Simulation summary

Crystal & Space group & Case & Functional & Remark & Result \\
\hline
CH$_{2}$CH adsorbed on Al/Cu-terminated θ-CuAl$_{2}$(101) & - & - & RPBE//rev-vdW-DF2 & the same calculation in rev-vdW-DF2 missed its lab check & formation energy relative to CH$_{4}$(g) and H$_{2}$(g) 2.64 eV \\
oxidative attack of HO$_{2}$⁻ on the Si–Si bond of the SiH(SiH$_{3}$)$_{2}$–SiH$_{3}$ cluster model of Si in water & - & 2 further explicit waters, etchant at 1 mol/L, multistep oxidation & LC-ωPBE-D3(BJ)/SMD//B3LYP-D4 & this method missed its lab check & G$_{rel}$ of the reactant complex (RC) at 25 °C, with the infinitely separated reactants set to zero 33.3 kJ mol⁻¹; free energy of the Si–O bond-forming transition state TS1 relative to the isolated reactants at 25 °C 39.9 kJ mol⁻¹; ΔG of the pre-cleavage intermediate measured from the separated reactants at 25 °C 33.8 kJ mol⁻¹; free energy of the second transition state (Si–O bond forming, Si–Si and O–O bonds breaking, hydrogen transfer) with respect to the isolated reactants at 25 °C 85.0 kJ mol⁻¹; Gibbs free energy of the product complex relative to the separated reactants at 25 °C -468.6 kJ mol⁻¹ \\
AlAs & No. 216 & undissociated screw dislocation, Burgers vector 1/2⟨110⟩, line along ⟨110⟩, core structure: glide set, reconstructed with a double period, dipole array with cores 20 Å apart & dielectric-dependent r²SCAN hybrid on r²SCAN geometries & not checked against measurements & E$_{core}$ + E$_{el}$ per unit length of dislocation 0.872 eV/Å \\
amorphous form of In$_{2}$O$_{3}$ & - & O atom (bonded to 3 In; 2.20 Å from the defect) at interstitial H (charge -1; as a hydroxyl; nearest metals In at 2.7 Å, In at 2.8 Å, In at 2.9 Å, In at 3.2 Å and In at 3.7 Å) & HSE06 on r²SCAN geometries & such values missed their lab check; a learned potential made the glass; metals trap two of the electrons, and in HSE06 such forms are almost never as stable as charge +1 & C_Q (e²qQ/h) of ¹⁷O 4.95 MHz \\
NbAl$_{3}$ & No. 139 & germanium diffusing by the vacancy mechanism, on Al's site, paired with a vacancy of Al, rich limits set by the pure elements or spontaneous vacancies, ignoring other compounds & PBEsol on r²SCAN geometries & the same calculation in r2SCAN missed its lab check; diffusion in real samples may be far faster & E$_{a}$ for diffusion, equilibrium c$_{v}$, Nb-rich 2.41 eV; E$_{a}$ for diffusion, equilibrium c$_{v}$, Al-rich 2.98 eV \\
gas-phase dissociative ionization e⁻ + Zn(NMe2)2 → Zn(NMe2) + NMe2⁺ (rearranged) + 2 e⁻ & - & - & ωB97M-V//ωB97X-D3(BJ) & not checked against measurements & thermochemical threshold E$_{th}$(0 K) 8.72 eV \\
Si(100)-(2×1):Cl with one Cl on each dimer atom & - & etch step Cl(g) → Cl (on its neighbour Si), with none of the surface's bonds parted (the first reaction of Cl• near the Si-Si back bond of (*Si)2(*SiCl)SiCl; doped with As; As in place of a subsurface Si, two bonds from the site), 1.18 nm² cell & HSE06-D3(BJ)//r²SCAN+rVV10 & this method missed its lab check on barriers; a lower path may exist; another bond may react more easily; semilocal DFT tends to lower or remove radicals' barriers; the etchant has already bound at the start; the product is barely a minimum; the saddle covers only part of the step; the saddle may be that of another motion & reverse activation barrier, E$_{a}$,rev 0.02 eV \\
dissociation of Co(CO)$_{3}$(NO)* into Co(CO)$_{2}$(NO)* and CO* on the Si-terminated CoSi$_{2}$(111) slab precovered by CO at 3.6 per nm² & - & 1.12 nm² cell & harmonic transition-state theory on optB88-vdW//rev-vdW-DF2 & the same calculation in rev-vdW-DF2 missed its lab check on clean surfaces' barriers; any barrier to entering the layer is left out; may be too fast, as any rise to the separated fragments isn't counted & log10 of the reactive uptake coefficient at 300 °C, excluding site blocking by the layer -4.2 \\
BaF2 & Fm-3m & fluorite-type structure, in tension along [100], other stresses relaxed & RPBE & the same calculation in r2SCAN missed its lab check; in r2SCAN an instability sets in before the peak & ideal tensile strength σ$_{ideal}$ at the first Cauchy stress maximum 22.0 GPa \\
cyclo[CH(O)CH$_{2}$CH$_{2}$CHCHCH$_{2}$CH$_{2}$CH]_ad + O_ad → cyclo[C(O)CH$_{2}$CH$_{2}$CHCHCH$_{2}$CH$_{2}$CH]_ad + OH_ad on the (111) surface of Pt & - & - & RPBE//rev-vdW-DF2 & - & activation barrier from reactants adsorbed at infinite separation 1.43 eV \\
α-quartz GeO$_{2}$ & No. 152 & oxygen-site vacancy adjacent to oxygen-site fluorine (VO–FO), charge 0, spin 1/2, about C1 symmetry, nucleus: F with 1 Ge at 1.73 Å, part of the defect, 3.17 Å from the atom with the most spin & DD-PBE0 on HSE06 geometries & this charge is never the stable one & ¹⁹F isotropic hyperfine interaction A$_{iso}$ 20.7 MHz; axial component b of the fluorine-19 hyperfine interaction (A∥ = a$_{iso}$ + 2b) 4.58 MHz; net unpaired spin inside the atomic Voronoi polyhedron 0.008 electrons \\
gas-phase formation of WOI$_{4}$ and HF from WOFI$_{3}$ and HI by protonolysis & - & - & ωB97X-D3(BJ) & - & internuclear separation of the reacting W–F bond in the first reactant 1.87 Å; Mayer bond order (MBO) of the reactive W–F bond in the first reactant 0.98; Hirshfeld partial charge on the W atom of the first reactant 0.60 e; length of the reacting H–I bond in the second reactant 1.61 Å; H–I Mayer bond order in the second reactant (reacting bond) 0.99 \\
4H-SiC & - & fluorine interstitial adjacent to carbon-site sulfur (F$_{\mathrm{i}}$–S$_{\mathrm{C}}$), 4H polytype, charge 0, spin 1/2, on the hexagonal site of C, about Cs symmetry, nucleus: S with 4 Si at 2.16 to 2.25 Å and 1 F at 2.26 Å, part of the defect, 2.16 Å from the atom with the most spin & HSE06 hybrid DFT & probably depends on the cell's size & C$_{Q}$(³³S) 5.50 MHz; electric field gradient asymmetry parameter 0.11; net unpaired spin inside the atomic Voronoi polyhedron 0.023 electrons; PAW-sphere s spin population of the atom 0.009 electrons; p-projected spin magnetization within the atom's PAW sphere 0.006 electrons; integrated d spin density inside the atomic PAW sphere 0.002 electrons \\
a-In–Ga–Zn–O with cation ratio In:Ga:Zn = 3:2:1 & - & O atom (bonded to 2 In and 1 Ga; 1.95 Å from the defect) at interstitial H (charge -1; as a hydroxyl; nearest metals Ga at 2.4 Å, In at 2.8 Å, In at 3.0 Å, In at 3.2 Å and Ga at 3.2 Å) & r2SCAN meta-GGA & not checked against measurements; a learned potential made the glass; it may ionize in a larger cell; metals trap two of the electrons, and in HSE06 such forms are almost never as stable as charge +1; includes a lasting rearrangement of the glass; without the cell's charged background, about 0.2 eV higher per unit of positive charge; with the core hole its sign may differ & O 1s BE shift (initial state only) vs. mean O BE of the defect-free film -0.12 eV; O 1s BE shift (initial state only, same atom, defective minus pristine) 0.25 eV \\
ferroelectric orthorhombic HfO$_{2}$ & - & hafnium-site strontium adjacent to hafnium-site strontium (SrHf–SrHf), in its lowest form at each charge & DD-r²SCAN & not checked against measurements & V$_{rel}$ (q = -1, E$_{F}$ = VBM) 27.5 Å3; ΔV$_{rel}$ (q = -1, E$_{F}$ = E$_{C}$) 25.7 Å3 \\
a-In–Ga–Zn–O with cation ratio In:Ga:Zn = 2:1:3 & - & In atom (with a share of the trapped electrons; neighbours O at 2.08, 2.30, 2.30, 2.37 and 2.51 Å; nearest metal In at 2.72 Å; 4.16 Å from the defect) at interstitial H (charge -1; as a hydroxyl; nearest metals Ga at 2.3 Å, Zn at 2.6 Å, Ga at 2.6 Å, In at 2.8 Å and In at 2.8 Å) & r2SCAN meta-GGA & such values missed their lab check, which had only other elements; a learned potential made the glass; metals trap two of the electrons, and in HSE06 such forms are almost never as stable as charge +1; includes a lasting rearrangement of the glass & ¹¹⁵In quadrupolar coupling constant C_Q -441 MHz; quadrupolar asymmetry parameter η$_{Q}$ 0.33 \\
CO$_{2}$ on F-terminated wurtzite ZnO(10$\bar{1}$0), 11.9 F per nm² & - & coverage 0.75 per nm², intact & RPBE-D3//r²SCAN+rVV10 & not checked against measurements; the surface is metastable, as it has a lower form & energy of adsorption, negative when adsorption is favorable -0.19 eV \\
hexagonal La$_{2}$O$_{3}$ & - & lanthanum-site germanium (GeLa), net spin 0 μB at charge +1 and 1 μB at charge 0 & HISS & one charge is never the lowest (negative U); this method missed its lab check & (+1/0) thermodynamic transition level above the valence band edge 4.74 eV; (+1/0) thermodynamic transition level below the conduction band edge 1.15 eV \\
HCOOH* → COOH* + H* on Mo(321) precovered with 3.6 N(CH$_{3}$)$_{2}$/nm² & - & 1.11 nm² cell & rev-vdW-DF2 & this method missed its lab check on clean surfaces' barriers; any barrier to entering the layer is left out & TS energy vs. gas-phase reactant -1.30 eV \\
amorphous oxide of In and Zn in the atomic ratio 1:5 & - & Zn atom (bonded to 4 O; 3.65 Å from the defect) at an O vacancy holding one H (charge -1; as H on metal; the missing O was bonded to 4 Zn; nearest metals Zn at 1.9 Å, Zn at 1.9 Å, Zn at 2.0 Å, Zn at 2.5 Å and In at 3.0 Å) & LAK on r²SCAN geometries & such values missed their lab check; a learned potential made the glass; it may ionize in a larger cell; metals trap two of the electrons, and in HSE06 such forms are almost never as stable as charge +1 & electric quadrupole interaction constant C_Q(⁶⁷Zn) 15.9 MHz \\
amorphous SnO2 & - & reaction Sn-O + CH3OH → Sn-OCH3 + H-O of one molecule with one Sn-O bond, at one 2.09 Å bond picked for a low product, with the attacked Sn bonded to 6 O, and the leaving O to 3 Sn at angles of 106° and 124° to the bond & r²SCAN+rVV10 & barely checked against measurements; a learned potential made the glass; probably about 0.2 eV too low, to judge by coupled cluster on molecules; the search is unsure in glasses with a metal; a higher saddle may lie on the way & transition state energy E$_{TS}$ (referenced to the free gas and pristine glass) 1.58 eV \\
bare Cu(111) & - & C atom (bonded to 3 H and C; one of 3 alike) of intact adsorbed tBuNH2, coverage 1.14 per nm² & PBEsol ΔSCF on r²SCAN+rVV10 geometries & not checked against measurements; the hole is probably overscreened in this small cell & core-level C 1s binding-energy shift (relative to C bonded to 3 H and C in gaseous tBuNH2, after adding the adsorbate-free surface's work function) -0.65 eV \\
TS of the gas-phase oxygen-atom transfer Pt(CH$_{3}$)$_{2}$(CO)$_{2}$ + N$_{2}$O → PtO(CH$_{3}$)$_{2}$(CO)$_{2}$ + N$_{2}$ & - & singlet path & ωB97X-D3(BJ) & - & r_N–O (breaking bond) 1.75 Å; Mayer bond order of the breaking N–O bond 0.39; Pt-O distance (forming bond) 2.20 Å; MBO(Pt···O) for the bond being formed 0.58 \\
V_O near the interface of orthorhombic HfO$_{2}$ with its (100) face on amorphous SiO$_{2}$ & - & 5.8 Å into the orthorhombic HfO2 from interface 1, total charge +1, reaction: H in the O vacancy → the vacancy + H on a nearby anion & r2SCAN meta-GGA & one path at one site in one model; the end is hardly a minimum; only H's modes are counted, with one too many at the saddle; not checked against measurements & ΔZPE of the forward barrier for H 0.032 eV; forward-barrier shift from zero-point motion with deuterium 0.023 eV; ΔE$_{ZPE}$,rev (H) -0.072 eV; ZPVE correction to the reverse reaction barrier with D -0.051 eV; zero-point energy of the products minus that of the reactants, with hydrogen 0.104 eV; ZPE correction to the reaction energy (D) 0.074 eV \\